## ordered ZnSe0.25S0.75 in No. 215, Hf replacing Zn, atomically ordered alloy
r2SCAN results
Bader charge on Hf for defect charge state q = +2: 2.17 e
Bader charge on Hf for defect charge state q = +1: 1.86 e
Bader charge on Hf for defect charge state q = 0: 1.95 e

## amorphous form of HfF4, top Hf atom (originally bonded to 6 F) carrying 3 OCH3 (the surface has 3 F fewer), in-plane supercell area: 1.39 nm2
r2SCAN+rVV10 results
remark: one site of one small amorphous model
Hf Bader charge: 2.74 e
net Bader charge of all ligands: -1.79 e
outward displacement of the Hf atom: 0.10 Å
minimum Hf-surface bond length: 2.12 Å
number of unbroken bonds between the Hf atom and the surface: 3

## ferroelectric NbLiO3, Hf replacing Nb
r2SCAN results
remark: this charge state isn't settled
Bader charge on Hf for defect charge state q = +3: 2.67 e

## HfF4(100), top Hf atom (originally bonded to 6 F) carrying 2 NH2 (the surface has 2 F fewer), 1.52 nm² cell
r2SCAN+rVV10 results
Hf Bader charge: 2.76 e
net Bader charge of all ligands: -1.09 e
outward displacement of the Hf atom: 0.03 Å
minimum Hf-surface bond length: 2.02 Å
number of unbroken bonds between the Hf atom and the surface: 4